Simulation summary

Formula; Space group; System; Method; Result
orthorhombic InGaAsSb; Pmm2, orthorhombic; [100] axis strained uniaxially by -4.5%; DFT-LDA; "E_strained − E_unstrained 13.28 meV atom⁻¹; uniaxial normal stress (compression negative) -3.452 GPa"
hexagonal lanthanum lutetium oxide; P-6m2, hexagonal; -; r2SCAN meta-GGA; effective mass of electrons 0.53 m_e
cubic Ag4LaY; F-43m, cubic; -; PET-OMAD-S (machine-learned potential); "longitudinal wave velocity of the polycrystalline aggregate 3.331 km s⁻¹; isotropic aggregate V_S 1.412 km s⁻¹; Debye temperature (elastic) 170.9 K"
monoclinic ZnCdSn2P2As2; C2, monoclinic; -; TASK; effective mass of electrons 0.08 m_e
trigonal SrPbTeO6; P312, trigonal; +4.5% [0001]/[11-20] shear strain; r2SCAN meta-GGA; "E_strained − E_unstrained 3.477 meV atom⁻¹; shearing stress (τ) 1.577 GPa"
tetragonal Pd5ZnAs; P4/mmm, tetragonal; -; PET-OMat-S (machine-learned potential); lowest optical-branch frequency at the BZ center (negative for an imaginary mode) 81.27 cm-1
GaAlN2; R3m; +3.6% biaxial strain in the (0001) plane; optB88-vdW; "E_strained − E_unstrained 37.50 meV atom⁻¹; mean in-plane stress σ_∥ (positive = tensile) 14.15 GPa"
trigonal HfRe3S6Te2; P3m1, trigonal; -; rVV10; bulk elastic modulus 42 GPa